{"formula": "amorphous InGaZnO4", "case": "H atom (neighbours Ga at 1.77 Å (which has 3 O), In at 1.84 Å (5 O), In at 2.44 Å (5 O); nearest O at 2.32 and 2.41 Å) at an O vacancy holding one H (charge 0; as H on metal; the missing O was bonded to 3 In and 1 Ga; nearest metals Ga at 1.7 Å, In at 2.0 Å, In at 2.3 Å, In at 2.5 Å and Ga at 3.4 Å)", "xc": "LAK on r2SCAN geometries", "remark": "not checked against measurements; a learned potential made the glass; this form is never the stable one in HSE06", "isotropic ¹H hyperfine coupling [MHz]": 6, "principal ¹H hyperfine value (smallest in size) [MHz]": 4.2, "principal ¹H hyperfine value (middle in size) [MHz]": 4.8, "principal ¹H hyperfine value (largest in size) [MHz]": 8.9}
{"formula": "amorphous In-Ga-Zn-O (In:Ga:Zn = 1:3:2)", "case": "H atom (neighbours Zn at 1.60 Å (which has 4 O); nearest O at 2.52 and 2.56 Å) with the most spin in its sphere at interstitial H (charge 0; as H on metal; nearest metals Zn at 1.6 Å, Ga at 2.5 Å, Zn at 2.8 Å, Ga at 3.0 Å and In at 3.2 Å)", "xc": "r2SCAN", "remark": "a learned potential made the glass; the structure isn't a minimum in HSE06; this form is never the stable one in HSE06", "isotropic ¹H hyperfine coupling [MHz]": 801, "principal ¹H hyperfine value (smallest in size) [MHz]": 800, "principal ¹H hyperfine value (middle in size) [MHz]": 801, "principal ¹H hyperfine value (largest in size) [MHz]": 803}